Simulation summary

When TlAgTe in Pnma is calculated with r2SCAN, the calculated band-gap energy is 0.88 eV.
When Sn3S2Se in Cmcm is calculated with HSE06 (remark: doubtful: it includes the strain energy of another functional's geometry), the heat of formation is -0.35 eV atom⁻¹.
We ran PET-OMat-S (machine-learned potential) on NbLiTeO6 in R3 and found that its c44 is 112.0 GPa, its νH is 0.184, its longitudinal wave velocity of the polycrystalline aggregate is 6.789 km s⁻¹, its transverse acoustic velocity vT in polycrystalline form is 4.224 km s⁻¹ and its elastic Debye temperature θD is 607.8 K.
When Ba2Ag6SnPb in Amm2 is calculated with HSE06, the calculated band-gap energy is 0.00 eV.
We ran r2SCAN+D3(BJ) on Sr2GeSe4 in P21/m (on the lattice of Sr2GeS4) and found that its average high-frequency dielectric constant is 5.999 and its static refractive index n(0) averaged over directions is 2.449.
When Ge5Si2C in Cmm2 (at 16 GPa) is calculated with r2SCAN, the lowest q = 0 optical phonon frequency ν_opt (minus sign if imaginary) is 76.62 cm-1.
We ran LDA on Fe5Hf in F-43m (+1.2% uniaxial strain along [110]) and found that its density of states within about 0.2 eV of the Fermi energy is 0.989 states/eV per atom, its spin polarization P close to the Fermi level is -24.04 % and its max. atomic spin moment ms is 2.764 μ_B.
We ran HSE06+BSE on Ba3Bi2O8 in R-3m and found that its binding energy E_bind of the lowest momentum-direct exciton is 0.710 eV and its EX (lowest bright state) is 2.421 eV.
We ran MS2 on Al2AuPt in Fm-3m and found that its density of states within about 0.2 eV of the Fermi energy is 0.242 states/eV per atom and its average Fermi velocity is 11.55 10⁵ m/s.
We ran MACE-MPA-0 (machine-learned potential) on CaGa4 in I4/mmm and found that its heat of formation is -0.38 eV atom⁻¹.
We ran DD-r2SCANH on Pb2GeSeTe2 in Imm2 and found that its calculated direct band gap is 0.978 eV.
We ran HSE06 on TiHfGe2C4 in P3m1 and found that its heat of formation is 0.16 eV atom⁻¹.
We ran PET-OMAD-S (machine-learned potential) on Cu3AgPd2 in P4/mmm and found that its lowest q = 0 optical phonon frequency ν_opt (minus sign if imaginary) is 104.1 cm-1.
When InHf2C in R3m is calculated with PBEsol, the lowest q = 0 optical phonon frequency ν_opt (minus sign if imaginary) is 76.48 cm-1.
When Ga5N2As3 in R3m is calculated with r2SCAN, the volume is 17.9 Å³/atom.
When Sr4As2BrI in R-3m is calculated with HISS, the c13 is 16.57 GPa, the c33 is 42.65 GPa, the c44 is 16.26 GPa, the νH is 0.242, the longitudinal wave velocity of the polycrystalline aggregate is 3.562 km s⁻¹ and the transverse acoustic velocity vT in polycrystalline form is 2.079 km s⁻¹.